First-principles data

| compound | method | minimum Mg-C distance to the leaving ligand in the reactant [Å] | longest Mg-C contact to the leaving ligand before dissociation, in the reactant [Å] | cumulative Wiberg-Mayer bond order of the leaving ligand to the remaining fragment | Bader charge of the leaving ligand in the reactant [e] | electronic dissociation energy to frozen fragments [kJ mol⁻¹] |
|---|---|---|---|---|---|---|
| gas-phase reaction MgCp2 → MgCp + Cp | PBE0-D3(BJ) | 2.322 | 2.325 | 0.31 | -0.85 | 359 |